First-principles data

At the rev-vdW-DF2//r2SCAN+rVV10 level, the reaction Ru(tmm)(CO)3 → Ru(tmm)(CO)2* + CO* (Ru(tmm)(CO)3 = tricarbonyl(trimethylenemethane)ruthenium) at a full inhibitor layer of butanethiol (bound by BuSH → C4H9S* + H*; 4.4 per nm²), less one molecule per cell, on NiSi(010) without adsorbates, in the Pnma convention that takes b as the shortest axis (simulation cell cross-section 1.13 nm²) (remark: not checked against measurements; the reference layer relaxed to a lower form; the slab has a lower form) shows a ΔE_TS (vs. separated reactants) of 2.20 eV, an activation barrier from the adsorbed state of 2.40 eV, a ΔE‡ shift of the TS level by the inhibitor (inhibited − uninhibited, best site on each) of 3.35 eV and a reaction energy from the separated reactants to the adsorbed products of 0.71 eV.
According to rev-vdW-DF2//r2SCAN+rVV10, the reaction Mo(CO)5* + H2 → Mo(CO)4(H2)* + CO on Mo(CO)6-treated amorphous HfO2 (6.7 OH/nm², Mo(CO)5 adsorbed, CO released) (simulation cell cross-section 1.19 nm²) (remark: not checked against measurements; one patch of a glass that a learned potential made; the ligand could probably leave far faster unaided) has an activation barrier from the adsorbed state of 1.27 eV and a ΔE_TS (vs. separated reactants) of 1.17 eV.
According to transition-state theory on rev-vdW-DF2//r2SCAN+rVV10, bis(ethylcyclopentadienyl)ruthenium adsorbed on a full inhibitor layer of (dimethylamino)trimethylsilane (bound by SiMe3(NMe2) → SiC5H14N* + ½ H2; 2.2 per nm²) on bare Ru(10-10) surface (0.92 nm² surface unit cell, gas-phase pressure of 10 Pa) (remark: not checked against measurements; its electronic state is in doubt; r2SCAN+rVV10's magnetism here may be an artefact; with estimated vibrations) has a log10 of the equilibrium fractional coverage by the intact molecule at 250 °C, ignoring reactions of -5.9.
According to r2SCAN+rVV10, tricarbonyl(trimethylenemethane)ruthenium adsorbed on a full inhibitor layer of aniline (bound by aniline → C6H6N* + ½ H2; 3.9 per nm²) on bare Cu(100) surface (simulation cell cross-section 1.01 nm²) has a shortest oxygen–carbon distance, from the molecule to an inhibitor of 2.98 angstrom, a precursor Ru height relative to the top of the undisturbed layer (highest heavy atom) of 1.7 angstrom and a q_Bader of the adsorbed molecule of -0.04 e.
At the transition-state theory on optB88-vdW//r2SCAN+rVV10 level, methoxo(methyl)bis(methylcyclopentadienyl)hafnium adsorbed on Si(110) at 1 ML H coverage (one H on every top-layer Si) (1.25 nm² surface unit cell, gas-phase pressure of 10 Pa) (remark: not checked against measurements) shows a log10 of the equilibrium fractional coverage by the intact molecule at 250 °C, ignoring reactions of -7.2.
According to r2SCAN+rVV10, the reaction N-H* + Ru(EtCp)2 → N-Ru(EtCp)* + EtCpH (Ru(EtCp)2 = bis(ethylcyclopentadienyl)ruthenium) at a full inhibitor layer of (3-aminopropyl)triethoxysilane (bound by APTES → SiC9H22NO3* + H*; 1.7 per nm²), less one molecule per cell, on a-Si3N4 slab terminated by NH2 (4.3 nm⁻²) and NH (4.3 nm⁻²) (simulation cell cross-section 1.16 nm²) (remark: not checked against measurements; its edge-sharing tetrahedra may be unusually reactive; one patch of a glass that a learned potential made; the slab has a lower form) has a reaction energy from the separated reactants to the adsorbed products of 1.03 eV.
According to transition-state theory on optB88-vdW//r2SCAN+rVV10, bis(cyclopentadienyl)ruthenium adsorbed on (2×1)-O/Mo(110) with 1/2 ML of O at 3-fold sites (1.12 nm² surface unit cell, gas-phase pressure of 10 Pa) (remark: not checked against measurements) has a log10 of the equilibrium fractional coverage by the intact molecule at 250 °C, ignoring reactions of -5.3.
According to optB88-vdW//r2SCAN+rVV10, (1-ethyl-1,4-cyclohexadiene)(ethylbenzene)ruthenium adsorbed on amorphous InGaZnO4 with 6.9 OH per nm² (1.16 nm² cell) (remark: not checked against measurements; crowded by its periodic images; one patch of a glass that a learned potential made; the slab has a lower form) has a molecular ΔE_ads (negative for binding) of -1.39 eV.
According to optB88-vdW//r2SCAN+rVV10, the reaction [C2H3O2]* + HfCl4 → Cl* + [C2H3O2]HfCl3* at a full inhibitor layer of acetic acid (bound by AcOH → C2H3O2* + ½ H2; 5.2 per nm²) on clean c-TaN(100), distorted (simulation cell cross-section 1.54 nm²) (remark: not checked against measurements; in the adsorbed product the ligand only bridges to the surface; the ideal slab's distortion is peculiar to this cell) has a reaction energy from the separated reactants to the adsorbed products of -0.93 eV.
At the transition-state theory on rev-vdW-DF2//r2SCAN+rVV10 level, MoCl5 adsorbed on a full inhibitor layer of octylphosphonic acid (bound by OctPO3H2 → PC8H18O3* + ½ H2; 5.4 per nm²) on bare W(110) surface (1.48 nm² surface unit cell, gas-phase pressure of 10 Pa) (remark: not checked against measurements; each molecule is taken to wait as the bound ion; the adsorbed precursor is ionized, so this holds only at about one per cell; with estimated vibrations) shows a log10 of the equilibrium fractional coverage by the intact molecule at 400 °C, ignoring reactions of -2.9.
According to optB88-vdW//r2SCAN+rVV10, the reaction Ru(EtCp)2 → Ru(EtCp)* + EtCp* (Ru(EtCp)2 = bis(ethylcyclopentadienyl)ruthenium) on bare Ir(111) (1.02 nm² cell) (remark: not checked against measurements) has an energy of the adsorbed products relative to the separated reactants, with surface annealing of -2.93 eV.
According to transition-state theory on r2SCAN+rVV10, the reaction Mo(CO)6 → Mo(CO)5* + CO on hydroxylated rutile SnO2 (110) slab with 4.7 terminal OH/nm² and 4.7 bridging OH/nm² (1.29 nm² surface unit cell, gas-phase pressure of 10 Pa) (remark: this method missed its lab check on sticking probabilities; sensitive to the slab's thickness) has an Arrhenius activation energy of the surface reaction starting from the adsorbed state at 250 °C of 1.23 eV, a log10 of the frequency factor for reaction of the adsorbed molecule in s⁻¹ at 250 °C of 13.1, a base-10 logarithm of the unimolecular rate constant from the adsorbed state in s⁻¹ at 250 °C of 1.3, a common logarithm of the rate coefficient for the reverse process (per second) at 250 °C of 9.3 and a lg of the reactive collision probability at the surface at 250 °C of -12.1.